V$_{5}$Zn (Cmmm, no. 65) by r2SCAN meta-GGA -> plasma frequency 5.13 eV, rms Fermi velocity 3.35 ×10⁵ m/s, resistivity times mean free path 7.01 ×10⁻¹⁶ Ω m², lowest plasma frequency 2.94 eV, highest plasma frequency 6.50 eV, resistivity times mean free path along best axis 4.31 ×10⁻¹⁶ Ω m²
RbNaY$_{2}$Cl$_{8}$ (P2/m, no. 10) by r2SCAN+rVV10 -> electron density of states mass 4.6 m_e, effective density of conduction states at 300 K 2.4e+20 per cm³, distance to the next conduction band 0.53 eV, hole mass 7.6 m_e, hole density of states mass 11 m_e, effective density of valence states at 300 K 9.3e+20 per cm³